Simulation summary

| Formula | Symmetry | Theory | Mean distance from the Ta site to its 6 nearest neighbours [Å] |
|---|---|---|---|
| HfTa3O8 | C2/m | r2SCAN | 2.047 |